Simulation summary

TiNBr2* + H* -> TiNBr* + HBr* on N/Ti-terminated TiN (100) by optB88-vdW//rev-vdW-DF2 (remark: the same calculation in rev-vdW-DF2 missed its lab check; freeing the products takes more than this barrier; only an estimate, as no saddle converged; a reactant or product has no intact minimum) → activation barrier from the separately adsorbed reactants 2.25 eV
Al(CH3)3Cl(a) + MoOCl3(a) → Al(CH3)2Cl(a) + MoO(CH3)Cl3(a) on a Mo(321) surface by rev-vdW-DF2 (remark: this method missed its lab check; only an estimate, as no saddle converged; further bonds break past the saddle) → activation barrier from the separately adsorbed reactants 0.85 eV
reaction Ru(Me-amd)2* + H* → Ru(Me-amd)* + HMe-amd* on Ru(10-15), HMe-amd: N,N'-dimethylacetamidine, Me-amd: N,N'-dimethylacetamidinate by rev-vdW-DF2 (remark: this method missed its lab check; the barrier may be far too high, as the path may not begin at the reactant's lowest pose) → activation barrier from the separately adsorbed reactants 1.49 eV
step TiHI3* + H* → TiI3* + H2* on the Al-terminated γ-TiAl(110) surface by optB88-vdW//rev-vdW-DF2 (remark: the same calculation in rev-vdW-DF2 missed its lab check; the saddle is only one stage's, and another may be higher; a lower path, on which other bonds change too, may exist; DFT didn't follow the whole path) → activation barrier from the separately adsorbed reactants 1.42 eV
Al(CH3CH(CH2)CH3)3I* + TiI3* → Al(CH3CH(CH2)CH3)2I* + Ti(CH3CH(CH2)CH3)I3* on the Al-terminated Al3Ti(110) surface by r²SCAN+rVV10//rev-vdW-DF2 (remark: the same calculation in rev-vdW-DF2 missed its lab check; may include the slab's own magnetism; only an estimate, as no saddle converged) → activation barrier from the separately adsorbed reactants 1.15 eV
reaction AlH2* + CuI* → AlH2I* + Cu* on Cu(111) by RPBE//rev-vdW-DF2 (remark: close to its periodic image, so may depend on the cell's size; a lower minimum lies just before the saddle; the top lies below the separated reactants or products) → activation barrier from the separately adsorbed reactants -0.01 eV
reaction Co(tmeda)Cl2* + SiCl3* → Co(tmeda)Cl* + SiCl4* on Si-terminated CoSi2(111), tmeda: tetramethylethylenediamine by optB88-vdW//rev-vdW-DF2 (remark: the same calculation in rev-vdW-DF2 missed its lab check; close to its periodic image, so may depend on the cell's size; further bonds break past the saddle) → activation barrier from the separately adsorbed reactants 0.12 eV
IrCl3(ad) + H(ad) → IrCl2(ad) + HCl(ad) on IrSi(011) (Si termination, b < a < c) by RPBE//rev-vdW-DF2 (remark: a bond is so stretched that an adsorbate may be little more than its pieces; a lower path, on which other bonds change too, may exist) → activation barrier from the separately adsorbed reactants 0.89 eV